DFT results

Task: estimate the r²SCAN+rVV10//rev-vdW-DF2 result for the H-transfer step from adsorbed CH$_{2}$CC(O)CHCCC to the Ir(211) surface, CH$_{2}$CC(O)CHCCC* → CHCC(O)CHCCC* + H* (remark: the same calculation in rev-vdW-DF2 missed its lab check).
Answer: forward barrier E$_{a}$,fwd, referenced to the adsorbed reactant 0.83 eV

Q: What does r²SCAN+rVV10//rev-vdW-DF2 give for MoO(OH)F$_{2}$* dissociation into MoOF$_{2}$* and OH* on Mo(110) (remark: the same calculation in rev-vdW-DF2 missed its lab check; the saddle has no imaginary mode on a rigid slab)?
A: The forward barrier E$_{a}$,fwd, referenced to the adsorbed reactant is 0.35 eV.

Task: estimate the RPBE//rev-vdW-DF2 result for the reaction Ru(dmbd)(CO)3* → Ru(dmbd)(CO)2* + CO* on Ru(10-11) (dmbd: 2,3-dimethylbutadiene) (remark: it probably has a faster way to split; the top lies below the separated reactants or products).
Answer: forward barrier E$_{a}$,fwd, referenced to the adsorbed reactant -0.05 eV and E$_{TS}$ relative to the gas-phase reactant -1.53 eV

Q: What does r²SCAN+rVV10//rev-vdW-DF2 give for Al(CH$_{3}$)$_{2}$* dissociation into Al(CH$_{3}$)* and CH$_{3}$* on Rh(211) (remark: the same calculation in rev-vdW-DF2 missed its lab check; the slab's lower magnetic state isn't used)?
A: The forward barrier E$_{a}$,fwd, referenced to the adsorbed reactant is 0.05 eV.

Task: estimate the optB88-vdW//rev-vdW-DF2 result for Me-amd* + SiH$_{3}$* formation from SiH$_{3}$N(C(CH$_{3}$)(NCH$_{3}$))(CH$_{3}$)* on (100)-oriented, Co/Si-terminated CoSi (Me-amd: N,N'-dimethylacetamidinate) (remark: the same calculation in rev-vdW-DF2 missed its lab check; it probably has a faster way to split; only an estimate, as no saddle converged).
Answer: forward barrier E$_{a}$,fwd, referenced to the adsorbed reactant 0.17 eV and E$_{TS}$ relative to the gas-phase reactant -2.48 eV

Task: estimate the rev-vdW-DF2 result for the dissociation of SiH$_{3}$F* into SiH$_{2}$F* and H* on Si-terminated hexagonal MoSi$_{2}$(10$\bar{1}$1) (remark: this method missed its lab check; the saddle is mainly another motion than the bond's breaking).
Answer: forward barrier E$_{a}$,fwd, referenced to the adsorbed reactant 0.23 eV and E$_{TS}$ relative to the gas-phase reactant -0.03 eV

Q: What does optB88-vdW//rev-vdW-DF2 give for the reaction Mo(NH2)(Cp)* → Mo(NH2)* + (Cp)* on Mo/N-terminated β-Mo2N(001) (remark: the same calculation in rev-vdW-DF2 missed its lab check; DFT didn't follow the whole path)?
A: The forward barrier E$_{a}$,fwd, referenced to the adsorbed reactant is 1.34 eV.

Q: What does rev-vdW-DF2 give for the reaction AlH2(iPr-amd)* → AlH2* + iPr-amd* on Cu(111) (iPr-amd: N,N'-diisopropylacetamidinate) (remark: this method missed its lab check; only an estimate, as no saddle converged)?
A: The forward barrier E$_{a}$,fwd, referenced to the adsorbed reactant is 1.93 eV and the E$_{TS}$ relative to the gas-phase reactant is 0.15 eV.